LAK on r2SCAN geometries predicts that an In atom (bonded to 5 O; 3.74 Å from the defect) at an O vacancy holding one H (charge +1; as H on metal; the missing O was bonded to 1 In, 1 Ga and 1 Zn; nearest metals In at 2.1 Å, Zn at 2.4 Å, Ga at 3.3 Å, In at 3.5 Å and Zn at 3.7 Å) in amorphous InGaZnO4 of low density (5.24 g/cm³) (remark: such values missed their lab check, which had only other elements; a learned potential made the glass; includes a lasting rearrangement of the glass) has a ¹¹⁵In nuclear quadrupole coupling constant (C_Q) of 250 MHz.